First-principles data

crystal & case & theory & remark & isotropic ¹¹⁵In hyperfine coupling a [MHz] & axial ¹¹⁵In hyperfine coupling b (A∥ = a + 2b) [MHz] \\
\hline
bixbyite indium sesquioxide & Ga(In), charge +1, spin 1/2, on the In site with 6 O at a mean 2.18 Å, about C1 symmetry, nucleus: In with 6 O at 2.12 to 2.32 Å, 4.85 Å from the atom with the most spin & PBEsol on HSE06 geometries & the isotropic part lacks core polarization & -74.5 & 2.51 \\